First-principles data

- BH3* → BH2* + H* on Mo(321) precovered with 3.6 N(CH3)2/nm², 1.11 nm² cell: r2SCAN+rVV10//rev-vdW-DF2 (remark: the same calculation in rev-vdW-DF2 missed its lab check on clean surfaces' barriers; the layer rearranges into a higher form than its reference, and a lower one may exist) reverse barrier referenced to the products adsorbed separately 0.69 eV
- the reaction MoO2* → MoO* + O* on Si-terminated Mo3Si(110) precovered with 14.8 Si per nm², 1.35 nm² cell: optB88-vdW//rev-vdW-DF2 (remark: the same calculation in rev-vdW-DF2 missed its lab check on clean surfaces' barriers; the surface itself rearranges; an adsorbed state may be short-lived; the layer has a lower arrangement that the search missed; the saddle has no imaginary mode on a rigid slab; a lower path, on which other bonds change too, may exist; the barrier may be too low, as DFT didn't follow the whole path) reverse barrier referenced to the products adsorbed separately 1.50 eV
- the reaction O2* → 2 O* on Ru(10-15) precovered with 0.6 cymene per nm², 1.69 nm² cell, cymene: p-cymene: RPBE//rev-vdW-DF2 (remark: the search may have missed a lower arrangement of the layer) reverse barrier referenced to the products adsorbed separately 3.72 eV
- reaction SiH3CH3* → CH3* + SiH3* on Si-terminated IrSi(011) (axes b < a < c) precovered with 2.5 CH2CHCH2 per nm², 1.57 nm² cell: RPBE//rev-vdW-DF2 (remark: the layer rearranges into a higher form than its reference, and a lower one may exist) reverse barrier referenced to the products adsorbed separately 3.32 eV
- the reaction RhCl(CO)* → RhCl* + CO* on Rh(211) precovered with 15.0 O per nm², 1.07 nm² cell: RPBE//rev-vdW-DF2 (remark: the surface itself rearranges; the layer rearranges into a higher form than its reference, and a lower one may exist; an adsorbed state may be short-lived; the search may have missed a lower arrangement of the layer) reverse barrier referenced to the products adsorbed separately 1.23 eV
- the reaction Si2H6* → 2 SiH3* on Ni/Si-terminated NiSi(111) precovered with 0.6 iPr-dad per nm², 1.54 nm² cell, iPr-dad: 1,4-diisopropyl-1,4-diazabutadiene: optB88-vdW//rev-vdW-DF2 (remark: the same calculation in rev-vdW-DF2 missed its lab check on clean surfaces' barriers) reverse barrier referenced to the products adsorbed separately 2.15 eV, transition-state energy relative to the gas-phase reactant 0.14 eV
- reaction NiCl2* → NiCl* + Cl* on Ni-terminated δ-Ni2Si(100) (axes b < a < c) precovered with 5.7 Cl per nm², 1.05 nm² cell: optB88-vdW//rev-vdW-DF2 (remark: the same calculation in rev-vdW-DF2 missed its lab check on clean surfaces' barriers; an adsorbed state may be short-lived; the saddle has no imaginary mode on a rigid slab) reverse barrier referenced to the products adsorbed separately 0.79 eV
- SiH3Cl* → SiH3* + Cl* step on Si-terminated NbSi2(10-12) at a CH3O precoverage of 7.8 nm⁻², 1.53 nm² cell: rev-vdW-DF2 (remark: this method missed its lab check on clean surfaces' barriers; the surface itself rearranges; the layer rearranges into a higher form than its reference, and a lower one may exist; the saddle has no imaginary mode on a rigid slab; the barrier may be too low, as DFT didn't follow the whole path) reverse barrier referenced to the products adsorbed separately 1.43 eV
- Cl loss from adsorbed Al(CH3)2Cl to give Al(CH3)2* and Cl* on the Al/Ni termination of NiAl(110) after preadsorption of 7.5 CH3/nm², 0.94 nm² cell: optB88-vdW//rev-vdW-DF2 (remark: the same calculation in rev-vdW-DF2 missed its lab check on clean surfaces' barriers; the layer rearranges into a higher form than its reference, and a lower one may exist; an adsorbed state may be short-lived; the layer has a lower arrangement that the search missed; the barrier may be far too high, as the path may not begin at the reactant's lowest pose) reverse barrier referenced to the products adsorbed separately 0.85 eV
- the reaction Si2H6* → 2 SiH3* on Ru/Si-terminated CsCl-type RuSi(110) precovered with 6.2 CO per nm², 0.97 nm² cell: optB88-vdW//rev-vdW-DF2 (remark: the same calculation in rev-vdW-DF2 missed its lab check on clean surfaces' barriers) reverse barrier referenced to the products adsorbed separately 2.05 eV, transition-state energy relative to the gas-phase reactant 0.12 eV, E_TS(covered) − E_TS(clean), both relative to the gas phase 1.81 eV
- SiH3CH3* → SiH2CH3* + H* step on Si-terminated CoSi2(111) at a CH3 precoverage of 5.4 nm⁻², 1.12 nm² cell: RPBE//rev-vdW-DF2 (remark: the surface itself rearranges; DFT didn't follow the whole path) reverse barrier referenced to the products adsorbed separately 1.52 eV, transition-state energy relative to the gas-phase reactant 0.98 eV
- H loss from adsorbed SiH3Cl to give SiH2Cl* and H* on the Co/Si termination of CoSi(100) after preadsorption of 8.5 Cl atoms nm⁻², 1.17 nm² cell: optB88-vdW//rev-vdW-DF2 (remark: the same calculation in rev-vdW-DF2 missed its lab check on clean surfaces' barriers; the surface itself rearranges; the layer rearranges into a higher form than its reference, and a lower one may exist) reverse barrier referenced to the products adsorbed separately 0.40 eV
- Si2H6* → SiH3SiH2* + H* step on Si-terminated NiSi2(111) at a PF3 precoverage of 1.7 nm⁻², 1.15 nm² cell: RPBE//rev-vdW-DF2 (remark: an adsorbed state may be short-lived) reverse barrier referenced to the products adsorbed separately 1.47 eV
- Si3H8* → SiH3SiH2SiH2* + H* on O-precovered, Si-terminated tetragonal WSi2(112) (12.9 O/nm²), 1.24 nm² cell: rev-vdW-DF2 (remark: this method missed its lab check on clean surfaces' barriers; the surface itself rearranges; may include a further rebuilding of the surface) reverse barrier referenced to the products adsorbed separately 1.53 eV, transition-state energy relative to the gas-phase reactant 0.46 eV
- reaction Si3H8* → SiH3SiH2SiH2* + H* on Si-terminated MnP-type RhSi(011) (axes b < a < c) precovered with 4.4 CH2CHCH2 per nm², 1.58 nm² cell: r2SCAN+rVV10//rev-vdW-DF2 (remark: the same calculation in rev-vdW-DF2 missed its lab check on clean surfaces' barriers; a bond is so stretched that an adsorbate may be little more than its pieces; the layer rearranges into a higher form than its reference, and a lower one may exist) reverse barrier referenced to the products adsorbed separately 3.26 eV
- reaction CH4* → CH3* + H* on Si-terminated tetragonal MoSi2(112) precovered with 6.5 CH3 per nm², 1.24 nm² cell: r2SCAN+rVV10//rev-vdW-DF2 (remark: the same calculation in rev-vdW-DF2 missed its lab check on clean surfaces' barriers; the surface itself rearranges; the layer rearranges into a higher form than its reference, and a lower one may exist; an adsorbed state may be short-lived; the layer has a lower arrangement that the search missed; may include a further rebuilding of the surface) reverse barrier referenced to the products adsorbed separately 1.33 eV
- CoCl2* → CoCl* + Cl* on Co-precovered Al/Co-terminated CoAl(110) (17.6 Co/nm²), 0.91 nm² cell: rev-vdW-DF2 (remark: this method missed its lab check on clean surfaces' barriers; an adsorbed state may be short-lived; the barrier may be too high, as the path starts above the reactants' lowest state) reverse barrier referenced to the products adsorbed separately 0.55 eV
- the reaction Si3H8* → SiH3SiHSiH3* + H* on Si-terminated TaSi2(10-12) precovered with 7.9 Br per nm², 1.53 nm² cell: optB88-vdW//rev-vdW-DF2 (remark: the same calculation in rev-vdW-DF2 missed its lab check on clean surfaces' barriers; the surface itself rearranges; an adsorbed state may be short-lived; the layer has a lower arrangement that the search missed; the layer rearranges into a higher form than its reference, and a lower one may exist; may include a further rebuilding of the surface; only an estimate, as no saddle converged) reverse barrier referenced to the products adsorbed separately 1.24 eV